wurtzite AlN co-doped with Zn (12.5% of cation sites) and W (4.17% of cation sites), stress-free, Al40Zn6W2N48 SQS supercell, one configuration, monodomain by DFT-r2SCAN (remark: not checked against measurements) → elastic stiffness coefficient c11 (Voigt notation) 362 GPa, elastic stiffness coefficient c12 (Voigt notation) 134 GPa, elastic stiffness coefficient c13 (Voigt notation) 107 GPa, elastic stiffness coefficient c33 (Voigt notation) 324 GPa, elastic stiffness coefficient c44 (Voigt notation) 105 GPa
wurtzite AlN with Zn on 18.8% of the cation sites and compensating vacancies on 6.25% of the N sites, stress-free, one quasi-random Al39Zn9N45 cell, single domain by DFT-PBEsol (remark: not checked against measurements) → elastic stiffness coefficient c11 (Voigt notation) 298 GPa, elastic stiffness coefficient c12 (Voigt notation) 117 GPa, elastic stiffness coefficient c13 (Voigt notation) 97 GPa, elastic stiffness coefficient c33 (Voigt notation) 283 GPa, elastic stiffness coefficient c44 (Voigt notation) 85 GPa